Calculated properties

crystal & space group & case & functional & density of states within about 0.2 eV of the Fermi level [states/eV per atom] \\
\hline
Mg$_{5}$Pt$_{6}$Al & Immm, no. 71 & (001) surface, d$_{slab}$ = 18.7 Å & r2SCAN+SOC & 0.330 \\